Q: What does r²SCAN give for RbCaO7 (space group Pm)?
A: The mass per unit volume is 2.79 g/cm3 and the cohesive energy per atom is 3.48 eV/atom.

Q: What does r²SCAN give for CoLi2Si3 (space group P4332)?
A: The mass per unit volume is 3.32 g/cm3, the formation energy with respect to competing phases is 147 meV per atom, the cohesive energy per atom is 3.84 eV/atom and the density of states at the Fermi level is 0.57 per eV per atom.

Task: estimate the r2SCAN+rVV10 result for MnLiSb (space group P4/nmm).
Answer: mass per unit volume 5.24 g/cm3, formation energy with respect to competing phases 119 meV per atom, cohesive energy per atom 3.01 eV/atom and density of states at the Fermi level 0.18 per eV per atom

Task: estimate the r2SCAN+rVV10 result for CdCs2I4 (space group Cmc21).
Answer: mass per unit volume 4.02 g/cm3 and cohesive energy per atom 2.53 eV/atom

Q: What does r2SCAN+rVV10 give for Mn3Se2S (space group P-62m)?
A: The mass per unit volume is 5.30 g/cm3, the formation energy with respect to competing phases is 8 meV per atom and the cohesive energy per atom is 4.12 eV/atom.

Task: estimate the r²SCAN result for ReMoVB6 (space group P3m1).
Answer: mass per unit volume 8.33 g/cm3, formation energy with respect to competing phases 38 meV per atom, cohesive energy per atom 6.63 eV/atom and density of states at the Fermi level 0.28 per eV per atom

Task: estimate the r²SCAN result for TaNF (space group Cc).
Answer: mass per unit volume 9.12 g/cm3, formation energy with respect to competing phases -1 meV per atom and cohesive energy per atom 6.72 eV/atom

Q: What does r²SCAN give for Cu2LaSrO6 (space group P4/mmm)?
A: The mass per unit volume is 6.63 g/cm3, the cohesive energy per atom is 4.98 eV/atom and the density of states at the Fermi level is 0.218 per eV per atom.

Q: What does r²SCAN give for Fe12Ca (space group I4/mmm)?
A: The mass per unit volume is 6.83 g/cm3, the formation energy with respect to competing phases is 136 meV per atom, the cohesive energy per atom is 4.33 eV/atom and the density of states at the Fermi level is 0.74 per eV per atom.

Q: What does GGA-PBE give for Ti2Rb2O5 (space group C2/m)?
A: The mass per unit volume is 3.73 g/cm3, the formation energy with respect to competing phases is -22 meV per atom and the cohesive energy per atom is 5.75 eV/atom.

As measured, CuGaS2 (I-42d) has a density of 4.29 g/cm³ (chalcopyrite).
Q: What does r2SCAN+rVV10 give for chalcopyrite CuGaS2 (space group I-42d)?
A: The mass per unit volume is 4.46 g/cm3, the formation energy with respect to competing phases is -67 meV per atom and the cohesive energy per atom is 4.04 eV/atom.

Measurements on CuMnO2 (C2/m) find a density of 5.3 g/cm³ (crednerite).
Task: estimate the r2SCAN+rVV10 result for CuMnO2 (space group C2/m).
Answer: mass per unit volume 5.53 g/cm3, formation energy with respect to competing phases 9 meV per atom and cohesive energy per atom 4.87 eV/atom

Q: What does GGA-PBE give for EuPtBi (space group Pnma)?
A: The mass per unit volume is 12.09 g/cm3, the formation energy with respect to competing phases is -16 meV per atom, the cohesive energy per atom is 4.16 eV/atom and the density of states at the Fermi level is 0.94 per eV per atom.

As measured, Cu2CdGeS4 (wurtz-stannite, Pmn21) has a density of 4.595 g/cm³ (300 K, X-ray).
Task: estimate the r²SCAN result for kesterite Cu2CdGeS4 (space group I-4).
Answer: mass per unit volume 4.61 g/cm3, formation energy with respect to competing phases 14 meV per atom and cohesive energy per atom 3.58 eV/atom

Q: What does r2SCAN+rVV10 give for BaV3S6I2 (space group P321)?
A: The mass per unit volume is 3.66 g/cm3, the formation energy with respect to competing phases is 63 meV per atom and the cohesive energy per atom is 4.46 eV/atom.

Task: estimate the r²SCAN result for Ag4BaK (space group P6/mmm).
Answer: mass per unit volume 5.68 g/cm3, formation energy with respect to competing phases 61 meV per atom, cohesive energy per atom 2.49 eV/atom and density of states at the Fermi level 0.28 per eV per atom

Q: What does r2SCAN+rVV10 give for Cr3LuSe6 (space group C2/m)?
A: The mass per unit volume is 6.07 g/cm3, the formation energy with respect to competing phases is 1 meV per atom and the cohesive energy per atom is 4.35 eV/atom.

Q: What does GGA-PBE give for LiScI4 (space group C2)?
A: The mass per unit volume is 2.27 g/cm3, the formation energy with respect to competing phases is 74 meV per atom and the cohesive energy per atom is 3.02 eV/atom.

Q: What does r2SCAN+U give for Mn3Pr4GeO12 (space group P-1)?
A: The mass per unit volume is 6.78 g/cm3 and the formation energy with respect to competing phases is -2 meV per atom.

Q: What does GGA-PBE give for MnSiO4H2 (space group P42cm)?
A: The mass per unit volume is 2.78 g/cm3, the formation energy with respect to competing phases is 89 meV per atom and the cohesive energy per atom is 4.89 eV/atom.

Measurements on V2O5H3 (häggite, C2/m) find a density of 3.53 g/cm³ (from X-ray cell).
Q: What does r²SCAN give for V2O5H3 (space group Cm)?
A: The mass per unit volume is 3.55 g/cm3 and the cohesive energy per atom is 5.00 eV/atom.

Task: estimate the HSE result for WNi3Sm4O12 (space group P-1).
Answer: mass per unit volume 8.05 g/cm3 and formation energy with respect to competing phases 30 meV per atom

Q: What does r²SCAN give for Ti2Si (space group I4/mcm)?
A: The mass per unit volume is 4.44 g/cm3, the formation energy with respect to competing phases is -1 meV per atom, the cohesive energy per atom is 5.39 eV/atom and the density of states at the Fermi level is 0.43 per eV per atom.

Q: What does r2SCAN+D4 give for CN2S2Cl2 (space group Fmm2)?
A: The mass per unit volume is 1.92 g/cm3 and the formation energy with respect to competing phases is 273 meV per atom.

Task: estimate the r²SCAN result for In2CuCa (space group Cmcm).
Answer: mass per unit volume 6.26 g/cm3, formation energy with respect to competing phases 39 meV per atom, cohesive energy per atom 3.10 eV/atom and density of states at the Fermi level 0.28 per eV per atom

Task: estimate the r²SCAN result for Ba2BiIrO6 (space group R-3).
Answer: mass per unit volume 8.39 g/cm3, formation energy with respect to competing phases 20 meV per atom and cohesive energy per atom 4.96 eV/atom

Q: What does r²SCAN give for Be5K2P4 (space group Cm)?
A: The mass per unit volume is 1.84 g/cm3, the formation energy with respect to competing phases is 102 meV per atom and the cohesive energy per atom is 3.52 eV/atom.

Task: estimate the GGA-PBE result for ZrAs2O7 (space group R-3).
Answer: mass per unit volume 3.24 g/cm3, formation energy with respect to competing phases 11 meV per atom and cohesive energy per atom 5.25 eV/atom

Task: estimate the GGA-PBE result for CdBrCl (space group R3m).
Answer: mass per unit volume 3.93 g/cm3, formation energy with respect to competing phases 5 meV per atom and cohesive energy per atom 2.19 eV/atom

Q: What does r²SCAN give for GdCu5In (space group Pnma)?
A: The mass per unit volume is 9.12 g/cm3, the formation energy with respect to competing phases is 6 meV per atom, the cohesive energy per atom is 3.93 eV/atom and the density of states at the Fermi level is 0.53 per eV per atom.

In experiments on MgB7 (Imma), the density is 2.59 g/cm³ (MgAlB14 type, powder).
Q: What does r2SCAN+rVV10 give for MgB7 (space group Imma)?
A: The mass per unit volume is 2.64 g/cm3, the formation energy with respect to competing phases is -32 meV per atom and the cohesive energy per atom is 5.90 eV/atom.

Q: What does r2SCAN+U give for FeSb2O6 (space group P1)?
A: The mass per unit volume is 6.10 g/cm3 and the formation energy with respect to competing phases is 146 meV per atom.